First-principles data

| Crystal | Space group | Case | Theory | Remark | Result |
|---|---|---|---|---|---|
| anatase TiO2 | I41/amd | Ni on Ti's site, net spin 1 μB at charge -1 and 2 μB at charge -2 | r2SCAN + one-dimensional multiphonon theory with HSE06 coupling | the carrier changes its orbital on the way; other routes probably dominate; depends on where the coupling is taken; such values missed their lab check badly, and real capture can be far faster | direct NMP electron capture cross section, 300 K, charge state -1 8.9e-18 cm² |
| zinc-blende GaAs | F-43m | C on As's site next to a vacancy of Ga, net spin 2 μB at charge -2 and 1 μB at charge -3 | r2SCAN + one-dimensional multiphonon theory with HSE06 coupling | the pair isn't bound at some charges; from an extrapolated curve; other routes probably dominate; such values missed their lab check badly, and real capture can be far faster | σ_p(T = 300 K) for direct multiphonon capture of a hole at a defect of charge -3 3.4e-20 cm² |